DFT results

HfNb2Zr3GeSi2 (Amm2) by optB88-vdW (remark: doubtful: it includes the strain energy of another functional's geometry) -> Hf<sub>3</sub>Zr<sub>3</sub>GeSi<sub>2</sub>–Nb<sub>3</sub>Zr<sub>3</sub>GeSi<sub>2</sub> mixing energy (P-62m endmembers as reference) -8.059 meV atom⁻¹